Cu2HgGeSeS3 (Cm), Ni on Cu's site by r2SCAN with HSE06 band edges → zero-phonon line energy E_ZPL for capture of a hole by the defect with charge 0 0.68 eV, structural relaxation energy after a defect of charge 0 captures a hole 0.12 eV, E_em (radiative h⁺ capture, initial charge 0) 0.55 eV, PL FWHM (300 K, hole capture, initial charge 0) 0.19 eV
sinoite (disilicon dinitride oxide), P(O) by r2SCAN with HSE06 band edges → zero-phonon line energy E_ZPL for capture of an electron by the defect with charge 0 3.55 eV, Franck–Condon relaxation energy on electron trapping by the 0 charge state 0.98 eV, average phonon energy ⟨ħω⟩ for electron trapping at a defect of charge 0 72 meV, lower-bound Huang-Rhys factor for capture of an electron by the defect with charge 0 13.5, classical barrier for electron capture by multiphonon emission at a center of charge 0 1.70 eV, peak emission energy E_em for electron capture at charge 0 (if radiative) 2.58 eV
TlAlSiO4 (Pnma), Tl vacancy by r2SCAN with HSE06 band edges (remark: further charges may be stable) → zero-phonon line energy E_ZPL for capture of an electron by the defect with charge 0 3.53 eV, Franck–Condon relaxation energy on electron trapping by the 0 charge state 1.28 eV, average phonon energy ⟨ħω⟩ for electron trapping at a defect of charge 0 76 meV, classical barrier for electron capture by multiphonon emission at a center of charge 0 0.99 eV, peak emission energy E_em for electron capture at charge 0 (if radiative) 2.25 eV, PL FWHM (300 K, electron capture, initial charge 0) 0.77 eV
thortveitite-type lutetium pyrosilicate, Va(Si) by r2SCAN with HSE06 band edges → zero-phonon line energy E_ZPL for capture of an electron by the defect with charge -1 3.48 eV, Franck–Condon relaxation energy on electron trapping by the -1 charge state 1.62 eV, average phonon energy ⟨ħω⟩ for electron trapping at a defect of charge -1 87 meV, classical barrier for electron capture by multiphonon emission at a center of charge -1 0.53 eV, peak emission energy E_em for electron capture at charge -1 (if radiative) 1.86 eV, PL FWHM (300 K, electron capture, initial charge -1) 0.91 eV